First-principles data

Compound	Symmetry	System	measured	Functional	Computed lowest direct bandgap [eV]
Zr3GeO8	I-42m, No. 121	-	-	HSE06@PBE	6.125
KBiTi2O6	Fm-3m	at 8 GPa	K0.5Bi0.5TiO3 (alloy, P4mm) at ambient pressure: optical gap = 3.01 eV (ceramic, direct-gap Tauc plot, UV-visible Tauc plot)	GGA-PBEsol	1.812